Computed values

CaScZnGa in F-43m was studied in DFT (r2SCAN), where its electron-phonon coupling constant λ equals 0.352 and its electrons' mean free path at 300 K equals 7.950 nm.